Computed values

the (0 0 1) Sc₄CSn₂ surface (space group No. 139) (14.8 Å thick) was studied in r2SCAN+D3(BJ)-ATM, where its surface energy equals 0.80 J/m². Pb substituting for Sn (site 1 of 2) in La8Sn5P (space group I-4) (1 in 10) was studied in hybrid DFT (HSE06), where its density of states within about 0.4 eV of the Fermi energy equals 0.554 states/eV per atom. A two-dimensional crystal of InBr₃ (space group No. 12) (1L nanosheet) was studied in HSE06+D3, where its calculated VBM–CBM gap equals 4.24 eV. Within DFT (r2SCAN), Mg3CdSn2O8 (space group C2/m) is found to have an a of 10.63 Å, a b of 6.279 Å and a unit-cell parameter c of 6.172 Å.